First-principles data

Si: the Si(001) surface with 1 C, 2 F and 1 H added, and 1 Si removed, structure 02d712 was studied in PBEsol, where its ΔE vs. initial structure equals -6.71 eV.